Simulation summary

1. MgInAlO₄ (magnesium indium aluminum oxide) in No. 160, +2.4% [0001] uniaxial strain: DFT (PBEsol) hole conductivity effective mass (directional harmonic mean) 2.496 m0, energy relative to the unstrained structure 3.775 meV per atom, uniaxial stress σ (positive in tension) 4.687 GPa
2. YScAl₂N₄ (yttrium scandium aluminum nitride) in No. 25, -2.25% (100) biaxial strain: PW91 hole conductivity effective mass (directional harmonic mean) 0.480 m0
3. MgSnN2 in R-3m: WC (remark: doubtful) hole conductivity effective mass (directional harmonic mean) 0.931 m0
4. Ag2InAlO4 in P-6m2: DFT (PBE) hole conductivity effective mass (directional harmonic mean) 1.101 m0
5. tungsten trioxide in No. 113, +1% (001) biaxial strain: DFT (PBE) (remark: doubtful) hole conductivity effective mass (directional harmonic mean) 1.849 m0
6. alpha-sodium molybdate, +1% [001] uniaxial strain: r2SCAN meta-GGA (remark: doubtful: two programs disagree under PBEsol) hole conductivity effective mass (directional harmonic mean) 8.995 m0
7. Pb₂TiHfO₆ (lead titanium hafnium oxide) in No. 123: DFT (PBE) (remark: doubtful) hole conductivity effective mass (directional harmonic mean) 0.463 m0
8. ZnHgBr₄ (zinc mercury bromide), two-dimensional crystal, strained +2.4% along both in-plane axes: PBE+D4 hole conductivity effective mass (directional harmonic mean) 0.903 m0, energy relative to the unstrained structure 6.128 meV per atom, average in-plane stress (tensile positive) 0.940 N/m
9. cubic lead hafnate in No. 221: rSCAN (remark: doubtful) hole conductivity effective mass (directional harmonic mean) 1.614 m0
10. rhombohedral BaTiO3 in R3m: GLLB-SC (remark: doubtful) hole conductivity effective mass (directional harmonic mean) 1.437 m0
11. MgCdZn₃Te₅ (magnesium cadmium zinc telluride) in No. 160: PBE+D4 hole conductivity effective mass (directional harmonic mean) 0.261 m0
12. tungsten triselenide in No. 130, -1.5% (001) biaxial strain, out-of-plane dimension fixed: r2SCAN+rVV10 hole conductivity effective mass (directional harmonic mean) 1.561 m0